{"compound": "triclinic Cr1 Fe1 H1 O5", "space_group": "#2", "method": "DFT-r2SCAN", "total magnetic moment per atom [μ_B/atom]": 0.0}
{"compound": "orthorhombic calcium manganese iron oxide (CaMnFe2O6)", "space_group": "#38", "method": "r²SCAN+U", "remark": "the magnetic order is undecided", "total magnetic moment per atom [μ_B/atom]": 0.0}
{"compound": "tetragonal sodium copper vanadium fluoride (NaCuVF6)", "space_group": "#102", "method": "DFT-r2SCAN", "total magnetic moment per atom [μ_B/atom]": 0.0}
{"compound": "triclinic O14 P4 Sr1 V2", "space_group": "#2", "method": "r²SCAN+U", "remark": "the magnetic order is undecided", "total magnetic moment per atom [μ_B/atom]": 0.2}
{"compound": "orthorhombic cesium lithium chloride (CsLi2Cl3)", "space_group": "#36", "method": "r²SCAN+rVV10", "total magnetic moment per atom [μ_B/atom]": 0.0}
{"compound": "rhombohedral strontium lead titanium oxide (SrPbTi2O6)", "space_group": "#146", "method": "DFT-r2SCAN", "total magnetic moment per atom [μ_B/atom]": 0.0}
{"compound": "monoclinic cesium thallium strontium bromide (Cs2TlSrBr5)", "space_group": "#11", "method": "r²SCAN+rVV10", "total magnetic moment per atom [μ_B/atom]": 0.0}
{"compound": "Cs3HSe2O8 phase III", "method": "r²SCAN+rVV10", "total magnetic moment per atom [μ_B/atom]": 0.0}
{"compound": "tetragonal iron(II) chromate", "space_group": "#109", "method": "PBE+U", "total magnetic moment per atom [μ_B/atom]": 0.3}
{"compound": "Ta2NbS6", "space_group": "P63/mcm", "method": "DFT-PBE", "total magnetic moment per atom [μ_B/atom]": 0.0}
{"compound": "Ba2NiIrO6", "space_group": "R-3m", "method": "DFT-r2SCAN", "total magnetic moment per atom [μ_B/atom]": 0.2}
{"compound": "tetragonal La3Al intermetallic", "space_group": "#82", "method": "DFT-r2SCAN", "total magnetic moment per atom [μ_B/atom]": 0.1}
{"compound": "cubic KBaHgBi intermetallic", "space_group": "#216", "method": "DFT-r2SCAN", "total magnetic moment per atom [μ_B/atom]": 0.0}
{"compound": "cubic Al2 Cs2 I2 S3", "space_group": "#215", "method": "DFT-PBE", "total magnetic moment per atom [μ_B/atom]": 0.0}
{"compound": "hollandite titanium dioxide", "method": "DFT-r2SCAN", "total magnetic moment per atom [μ_B/atom]": 0.0}
{"compound": "orthorhombic cesium iron oxide (Cs3Fe2O4)", "space_group": "#71", "method": "r²SCAN+rVV10", "total magnetic moment per atom [μ_B/atom]": 0.0}